Computed values

With HSE06, we obtain for Al-site B (B_Al) in cubic ordered AlSb0.125As0.875 (F-43m, #216) (ordered-alloy host, Wyckoff position 16e, coordinated by 3 As and 1 Sb (mean bond length 2.49 Å)) an only stable charge state of 0.00 e. Calculations on interstitial Ar (Ar_i) in hawleyite (cadmium sulphide) with r²SCAN with HSE06 band edges (remark: a lower state may be missing) yield an only stable charge state of 0.00 e. Calculations on Sc on Al's site in Al2SbAs (P-4m2) (an ordered alloy) with DD-RSH-CAM yield an only stable charge state of 0.00 e. Calculations on interstitial K in luzonite Ga3AlAs4 (P-43m) (an ordered alloy) with HSE06 (remark: the carriers may be the host's own; a lower state may be missing; a further charge may be stable; this method missed its lab check) yield an only stable charge state of 1 e. With DD-RSH-CAM, we obtain for interstitial Li in stibnite Sb2S3 (Pnma) (remark: the carriers may be the host's own; a lower state may be missing; a further charge may be stable; this method missed its lab check) an only stable charge state of 1 e. With HSE06, we obtain for Sb-site Ir (Ir_Sb) in monoclinic BiSbTe3 (P2/m, #10) (alloy with an ordered atomic arrangement) (remark: this method missed its lab check) an only stable charge state of 0.00 e.